BO₆Sc₃ (111) in Cmc2₁
functional: r²SCAN
surface energy σ: 1.2 J/m2

FeNd₃O₆ (131) in Cmc2₁
functional: r²SCAN
remark: may be polar
surface energy σ: 1.2 J/m2

Cu₂In₂S₅Zn (111) in C222₁
functional: r²SCAN
remark: may be polar
surface energy σ: 0.6 J/m2

CoFe₃Ga (100) in Cm
functional: r2SCAN+rVV10
surface energy σ: 2.2 J/m2

AsO₃Pr (110) in P2₁/m
functional: r²SCAN
surface energy σ: 0.6 J/m2

BiInSn (102) in Pnma
functional: r2SCAN+rVV10
surface energy σ: 0.4 J/m2

Au₃Pd₂Y₃ (001) in P4/mmm
functional: r²SCAN
surface energy σ: 1.3 J/m2

F₅KN (101) in P1̄
functional: r²SCAN
remark: perhaps lowered by a distortion
surface energy σ: 0.3 J/m2

NbGa3 in I4/mmm, (110) surface
functional: r²SCAN
surface energy σ: 1.4 J/m2

CuGeO₃ (100) in P2₁/c
functional: r2SCAN+U+rVV10
surface energy σ: 0.9 J/m2

cubic O₂Zr (110)
functional: r²SCAN
remark: perhaps lowered by a distortion
surface energy σ: 1.3 J/m2
experimental value: O2Zr (monoclinic, P21/c): mean surface energy 2.9 J/m² (surface enthalpy, hydrated surface, averaged over facets, calorimetry on nanoparticles)

SrAu2Al5 in Immm, (103) surface
functional: r²SCAN
surface energy σ: 0.9 J/m2

Ca2Ga3 in Immm, (001) surface
functional: r²SCAN
surface energy σ: 0.9 J/m2

AgIn₇Rb₂ (112) in P4mm
functional: r²SCAN
surface energy σ: 0.5 J/m2

Fe3Ni13 in Im-3m, (211) surface
functional: r²SCAN
surface energy σ: 2.6 J/m2

Chevrel-phase Mo₆S₈Yb (112̄0)
functional: r²SCAN
surface energy σ: 0.5 J/m2

In₂PdSr (170) in Cmcm
functional: r²SCAN
surface energy σ: 0.7 J/m2

Be₂P₄PbSn (112) in I4̄
functional: r²SCAN
surface energy σ: 0.8 J/m2

BrClLi₂ (001) in P4/mmm
functional: r²SCAN
surface energy σ: 0.2 J/m2

Cu₂Se₃SiTeZn (001) in Cm
functional: r²SCAN
surface energy σ: 0.4 J/m2

KMo₃Te₃ (112̄0) in P6₃/m
functional: r2SCAN+rVV10
surface energy σ: 0.3 J/m2

Ti3SnC4 in Pm-3m, (211) surface
functional: r²SCAN
surface energy σ: 1.3 J/m2

B₂Ta₂W (221) in P4/mbm
functional: r²SCAN
surface energy σ: 3.7 J/m2

La₅O₂Zn₂ (510) in Ima2
functional: r2SCAN+rVV10
surface energy σ: 0.9 J/m2

La₃Pd₄ (415̄0) in R3̄
functional: r2SCAN+rVV10
surface energy σ: 1.2 J/m2

La₄Ni₂Ru (110) in I4̄2d, spin-unpolarized
functional: r²SCAN
surface energy σ: 0.8 J/m2

Al2BiP in I-42d, (110) surface
functional: r²SCAN
surface energy σ: 0.7 J/m2

LaOSi (100) in P4/nmm
functional: r²SCAN
remark: perhaps lowered by a distortion
surface energy σ: 0.1 J/m2

eta-N₃Ta₂ (013) in Pnma
functional: GGA-PBEsol
surface energy σ: 1.8 J/m2

Sc2TiN in Immm, (105) surface
functional: r2SCAN+rVV10
surface energy σ: 1.7 J/m2

Ce₂InO₂ (105) in I4/mmm
functional: r²SCAN
surface energy σ: 0.8 J/m2

Sc5Si3 in P63/mcm, (11-22) surface
functional: GGA-PBEsol
surface energy σ: 1.6 J/m2